DFT results

## ReMoRbO7 [#36], (150) facet
r2SCAN+U+rVV10 results
remark: perhaps lowered by a distortion
E_surf: 0.36 J/m2